According to HISS, near-interface V_O in a HfO₂/SiO₂/Si(110) heterostructure (at 0.3 Å from interface 2 into a-SiO₂ (first a-SiO₂/HfO₂ interface), site bonded to 1 Hf plus 1 Si) (remark: one site in one model; shallow levels aren't counted; includes a wider rearrangement of the stack) has a stable defect charge state q from VBM to CBM of Si of 2 e.
At the TASK level, Ge on Si's site near the interface of SiO2 on Si(001) (model 3) (1.6 Å deep in the a-SiO₂ layer measured from interface 2, bonded to 4 O) (remark: one site in one model; shallow levels aren't counted) shows a stable defect charge state q from VBM to CBM of Si of 0.00 e.